Calculated properties

Formula & Symmetry & Theory & Distance to the next valence band [eV] \\
\hline
ErHoNa2S4 & #10 & r²SCAN & 0.00 \\
Hg2SICl & #12 & r2SCAN+rVV10 & 0.14 \\
RuP3 & #2 & r²SCAN & 0.18 \\
CdSbP & #5 & r2SCAN+rVV10 & 0.72 \\
C9H6N2O5 & #2 & r2SCAN+rVV10 & 0.00 \\
C14H28N2O4 & #2 & r2SCAN+rVV10 & 0.00 \\
Tl4SnSe4 & P21/c & r2SCAN+rVV10 & 0.00 \\
RbSbSe2 & #2 & r2SCAN+rVV10 & 0.04 \\
Ba2Sc2O5 & Pbam & r²SCAN & 0.00 \\
VO(PO4) & C2/c & r²SCAN & 0.18 \\
ZnRaH4 & #62 & r²SCAN & 0.00 \\
Zn2Ba2P3 & #12 & r2SCAN+rVV10 & 0.58 \\
C8H7N3O3 & #9 & r2SCAN+rVV10 & 0.09 \\
K3B6O10Br & #160 & r²SCAN & 0.05 \\
AgLaCa2Te4 & #10 & r2SCAN+rVV10 & 0.14 \\
Rb2AsOF5 & #107 & r²SCAN & 0.00 \\
dithallium chromate (Tl2CrO4) & #12 & r²SCAN & 0.06 \\
RbTa3O6(SeO3)2 & P-3m1 & r²SCAN & 0.04 \\
Sr7ZrB6O18 & #148 & r²SCAN & 0.00 \\
Fr2TlLaCl6 & Fm-3m & r2SCAN+rVV10 & 1.49 \\
FrAuO2 & Cmcm & r2SCAN+rVV10 & 0.00 \\
NaFr2AsF6 & #225 & r²SCAN & 2.18 \\
Cs2Au2Hg & C2/c & r²SCAN & 1.98 \\
Cs6Br2Cl3F & #12 & r2SCAN+rVV10 & 0.00 \\